r2SCAN meta-GGA gives NbCoAl(010) surface (Pnma) (5.8 Å slab) a density of states within about 0.2 eV of the Fermi energy of 0.753 states/eV per atom.
DFT (PBEsol) predicts that FeCo2Al3(110) surface (P4/mmm) (8.0 Å slab) has a density of states within about 0.2 eV of the Fermi energy of 0.870 states/eV per atom, a spin polarization near the Fermi level of -43.85 % and a largest local magnetic moment (spin contribution) of 2.078 Bohr magnetons.
HSE06 hybrid DFT predicts that W3CrB4 (Imm2) has a density of states within about 0.2 eV of the Fermi energy of 0.289 states/eV per atom.
DFT (PBEsol) predicts that PdCuSn(001) surface (I4/mmm) (20.3 Å slab) (remark: doubtful) has a density of states within about 0.2 eV of the Fermi energy of 0.440 states/eV per atom.
TM gives a thin (11-20)-oriented layer of ScMoC2 (with a thickness of about 8 Å, orientation given in the ordered crystal's own axes) a density of states within about 0.2 eV of the Fermi energy of 0.573 states/eV per atom.
PBEsol+D3(BJ) gives the (110) surface of AgZnGa (I4mm) (12.2 Å film) a density of states within about 0.2 eV of the Fermi energy of 0.291 states/eV per atom.
r2SCAN meta-GGA gives ScAuIn(10-10) surface (P-62m) (17.6 Å slab) a density of states within about 0.2 eV of the Fermi energy of 0.510 states/eV per atom.
DFT (PBEsol) predicts that AuAsTe (P-1) has a density of states within about 0.2 eV of the Fermi energy of 0.326 states/eV per atom, a G_H of 15.96 GPa, an isotropic Young's modulus in the Voigt–Reuss–Hill (VRH) scheme of 42.98 GPa, a Voigt-Reuss-Hill Poisson ratio ν_VRH of 0.347, a longitudinal acoustic velocity (polycrystalline average) of 2.722 km s⁻¹ and a transverse wave speed c_T in a polycrystalline solid of 1.318 km s⁻¹.
MS1 predicts that YPdAuAg (I-4m2) has a density of states within about 0.2 eV of the Fermi energy of 0.473 states/eV per atom and an average electron speed at the Fermi level of 4.897 10⁵ m/s.
DFT (PBEsol) gives Ta2WSi2(101) surface (P4/mbm) (12.4 Å slab) a density of states within about 0.2 eV of the Fermi energy of 0.576 states/eV per atom.
v2-sregTM gives Sr2Cu3Al6(10-10) surface (P-62m) (13.4 Å slab) a density of states within about 0.2 eV of the Fermi energy of 0.366 states/eV per atom.
SOGGA gives Ru3Rh3Co(11-20) surface (R3m) (5.3 Å slab) a density of states within about 0.2 eV of the Fermi energy of 1.504 states/eV per atom, a spin polarization near the Fermi level of -10.76 % and a largest local magnetic moment (spin contribution) of 1.954 Bohr magnetons.
HSEsol predicts that PdPt2Sb2 (R-3m) has a density of states within about 0.2 eV of the Fermi energy of 0.306 states/eV per atom.
DFT (PBEsol) predicts that monoclinic Pt3Si has a density of states within about 0.2 eV of the Fermi energy of 0.216 states/eV per atom.
HSE12s+SOC gives Ti2RuAu(110) surface (P4/mmm) (10.7 Å slab) (remark: doubtful) a density of states within about 0.2 eV of the Fermi energy of 0.701 states/eV per atom.
DFT (PBEsol) gives RhZn2Al6(10-10) surface (P-62m) (18.4 Å slab) a density of states within about 0.2 eV of the Fermi energy of 0.381 states/eV per atom.